First-principles data

Sr₂BiV₃O₁₁ in P1̄, no. 2
functional: r²SCAN
remark: without LO-TO splitting
highest Γ-point phonon frequency: 961 1/cm

nordenskiöldine (CaSn(BO₃)₂), p-type conduction
functional: r²SCAN + SOC
peak relaxation-time-normalized power factor at room temperature: 25 ×10¹⁰ W/(m K² s)
peak relaxation-time-normalized power factor at 600 K: 38 ×10¹⁰ W/(m K² s)
peak relaxation-time-normalized power factor at 900 K: 42 ×10¹⁰ W/(m K² s)

Na2ZnBr4 in Pnma, at 300 K
functional: r²SCAN+rVV10
median heat-carrier MFP: 14 nm
v_median of heat-carrying phonons: 1.3 km s⁻¹
median relaxation time τ of the heat carriers: 10 ps

Sr₂Bi₂O₂Se₃ in C2/m, no. 12
functional: r²SCAN
rms atomic displacement of strontium per Cartesian direction at 0 K: 0.044 Å
rms atomic displacement of bismuth per Cartesian direction at 0 K: 0.035 Å
rms atomic displacement of oxygen per Cartesian direction at 0 K: 0.059 Å
rms atomic displacement of selenium per Cartesian direction at 0 K: 0.048 Å

CaYCuTe₂Se in Cmcm, no. 63
functional: r²SCAN+rVV10 and r²SCAN
⟨ħω_LO⟩: 24 meV

SrErCuS3 in Cmcm, electrons
functional: r²SCAN + SOC
Seebeck coefficient S at T = 600 K and doping concentration 1e+18 cm⁻³: -534 μV/K
Seebeck coefficient S at T = 600 K and doping concentration 1e+19 cm⁻³: -338 μV/K
Seebeck coefficient S at T = 600 K and doping concentration 1e+20 cm⁻³: -156 μV/K
Seebeck coefficient S at T = 600 K and doping concentration 1e+21 cm⁻³: -43 μV/K

Mn₃Ni₅ in Cmmm, no. 65
functional: r²SCAN
remark: without LO-TO splitting
highest Γ-point phonon frequency: 291 1/cm

rhombohedral CdTiO₃, T/K = 600
functional: r²SCAN
median heat-carrier MFP: 22 nm
v_median of heat-carrying phonons: 3.3 km s⁻¹
median relaxation time τ of the heat carriers: 6.2 ps

AgAuIn₂O₄ in P6̄m2, no. 187, electrons in the conduction band
functional: HSE06 + SOC
Seebeck coefficient S at room temperature and doping concentration 1e+18 cm⁻³: -370 μV/K
Seebeck coefficient S at room temperature and doping concentration 1e+19 cm⁻³: -183 μV/K
Seebeck coefficient S at room temperature and doping concentration 1e+20 cm⁻³: -54 μV/K

SrAl₂Ge₂ in P3̄m1, no. 164, electrons in the conduction band
functional: r²SCAN + SOC
remark: The undoped crystal's own electrons and holes change the coefficient by 10 μV/K or more up to 10²⁰ per cm³ at 300 K, up to 10²⁰ at 600 K and up to 10²⁰ at 900 K, and the second set's often at heavier doping and lower temperature too. Those values hang on the overlap, and on giving electrons and holes the same relaxation time. r2SCAN can close a real gap. HSE06 gives these bands no gap
peak thermoelectric power factor per relaxation time at 900 K for a thermopower magnitude of 100 μV/K or more: 70 ×10¹⁰ W/(m K² s)

Al₂TiO₅ in Cmc2₁, no. 36, T/K = 300
functional: r²SCAN
ω at 50% κ_ph accumulation: 70 1/cm
ω at 90% κ_ph accumulation: 312 1/cm

PrPd₂As₂ in I4/mmm, no. 139
functional: r²SCAN
phonon energy at which the cumulative resistivity at 77 K reaches 50% of its total: 6.7 meV

orthorhombic BaNb₂O₆ in C222₁, no. 20
functional: r²SCAN
maximum e_33 over all directions: 0.15 C/m²
largest longitudinal piezoelectric modulus d: 1.5 pC/N
maximum shear piezoelectric coefficient d: 4.4 pC/N
hydrostatic d coefficient magnitude: 0.0 pC/N
longitudinal g_max: 3.8 mV m/N
maximum thickness-mode electromechanical coupling coefficient k_t²: 0.0 %

Ba₂SrY₂Cu₂PtO₁₀ in C2/m, no. 12
functional: r²SCAN
u_rms(Pt) along a at 298 K: 0.056 Å
rms displacement of Pt along the b axis at 298 K: 0.061 Å
u_rms,∥c(Pt, 298 K): 0.056 Å
u_rms(O) along a at 298 K: 0.083 Å
rms displacement of O along the b axis at 298 K: 0.085 Å
u_rms,∥c(O, 298 K): 0.087 Å

CsTi2Cl7 in P21/m, at 600 K
functional: r²SCAN+U+rVV10
ω at 50% κ_ph accumulation (100 nm grains): 35 1/cm
ω at 90% κ_ph accumulation (100 nm grains): 299 1/cm

Sr₂IrNbO₆ in C2/m, no. 12
functional: r²SCAN + SOC
remark: The undoped crystal's own electrons and holes change the coefficient by 10 μV/K or more up to 10¹⁸ per cm³ at 900 K, and the second set's often at heavier doping and lower temperature too. Those values hang on the gap, and on giving electrons and holes the same relaxation time. r2SCAN usually makes a gap too narrow. HSE06 gives these bands a gap of 2.55 eV
intrinsic S(900 K) along the σ_max axis: -736 μV/K
thermopower S at 900 K (undoped, direction of second-highest electrical conductivity): -510 μV/K
zero-doping Seebeck coefficient at 900 K in the third most conductive principal direction: -494 μV/K